DFT results

Within RPBE, Sc$_{5}$SbTe$_{4}$ in I4/m (remark: −0.16 eV on another face) is found to have an adsorption energy of N by RPBE of 0.08 eV.
Within RPBE, Y$_{2}$Ge(100) in Pnma is found to have an adsorption energy of N by RPBE of -2.87 eV.
tetragonal Mn$_{3}$Ge(112) in I4/mmm was studied in RPBE, where its adsorption energy of N by RPBE equals -0.69 eV.
ullmannite-type NiSbSe(100) was studied in RPBE, where its adsorption energy of N by RPBE equals 1.71 eV.